DFT results

Calculations on Ru at the Si position in 4H-carborundum (4H polytype, hexagonal (h) Si site, neutral) with r2SCAN yield a Ru self-force constant along the softest principal axis of 20.6 eV/Å², a middle eigenvalue of the on-site force-constant matrix of Ru of 20.6 eV/Å² and an on-site spring constant k_max of ruthenium in the direction of greatest stiffness of 21.2 eV/Å².